DFT results

We ran r²SCAN+rVV10 on orthorhombic Pb2SiS6 in Ibam and found that its density is 4.14 g/cm³, its energy above competing phases is 337 meV/atom and its cohesive energy is 3.52 eV/atom.
When cubic La3BiO in Pm-3m is calculated with r²SCAN+rVV10, the density is 8.29 g/cm³, the energy above competing phases is 99 meV/atom, the cohesive energy is 5.33 eV/atom and the states at Fermi level is 1.01 per eV per atom.
When BaGa12O19 in P63mc is calculated with r2SCAN meta-GGA, the density is 6.31 g/cm³, the energy above competing phases is 0 meV/atom and the cohesive energy is 4.99 eV/atom.
We ran r2SCAN meta-GGA on Bi3Ru3O11 in Pn-3 and found that its density is 9.10 g/cm³, its energy above competing phases is -7 meV/atom, its cohesive energy is 4.59 eV/atom and its states at Fermi level is 0.21 per eV per atom. Experiment gives it a density of 8.8 g/cm³ (Bi3GaSb2O11 type, directly measured, not X-ray density).
We ran r2SCAN meta-GGA on MgZr4O9 in C2/m and found that its density is 5.36 g/cm³, its energy above competing phases is 64 meV/atom and its cohesive energy is 7.14 eV/atom.
We ran r2SCAN meta-GGA on cubic Ti3ON3 in I-43m and found that its density is 4.49 g/cm³, its energy above competing phases is 58 meV/atom, its cohesive energy is 6.54 eV/atom and its states at Fermi level is 0.20 per eV per atom.
When orthorhombic Na2ZnSi2O6 in Fdd2 is calculated with r2SCAN meta-GGA, the density is 3.11 g/cm³, the energy above competing phases is -3 meV/atom and the cohesive energy is 5.27 eV/atom. When it is measured, the density is 3.1 g/cm³ (zinc chkalovite).
We ran r2SCAN meta-GGA on hexagonal PrCuGe in P63/mmc and found that its density is 7.23 g/cm³, its energy above competing phases is -57 meV/atom and its states at Fermi level is 0.31 per eV per atom.
When hexagonal CaAl5 in P6/mmm is calculated with r²SCAN+rVV10, the density is 2.47 g/cm³, the energy above competing phases is 46 meV/atom, the cohesive energy is 3.63 eV/atom and the states at Fermi level is 0.36 per eV per atom.
When Al2TeSe in P-6m2 is calculated with r²SCAN+rVV10, the density is 3.86 g/cm³, the energy above competing phases is 49 meV/atom and the cohesive energy is 3.77 eV/atom.
When In2Ga4O9 in C2/m is calculated with r2SCAN meta-GGA, the density is 6.17 g/cm³, the energy above competing phases is 9 meV/atom and the cohesive energy is 4.78 eV/atom.
We ran r²SCAN+rVV10 on monoclinic InGa2Te3 in C2/m and found that its density is 5.44 g/cm³, its energy above competing phases is 17 meV/atom and its cohesive energy is 3.09 eV/atom.
We ran r2SCAN meta-GGA on orthorhombic Y2CoGe4 in Amm2 and found that its density is 6.53 g/cm³, its energy above competing phases is 12 meV/atom, its cohesive energy is 4.72 eV/atom and its states at Fermi level is 0.44 per eV per atom.
When orthorhombic La3Sb2Te in Immm is calculated with DFT (PBEsol), the density is 6.55 g/cm³, the energy above competing phases is -3 meV/atom and the states at Fermi level is 0.35 per eV per atom.
We ran r2SCAN meta-GGA on hexagonal Sc4SbS3 in P63/mmc and found that its density is 4.26 g/cm³, its energy above competing phases is 33 meV/atom, its cohesive energy is 5.28 eV/atom and its states at Fermi level is 0.55 per eV per atom.
When HfGe2F8 in C2/m is calculated with r²SCAN+rVV10, the density is 4.80 g/cm³, the energy above competing phases is 76 meV/atom and the cohesive energy is 5.00 eV/atom.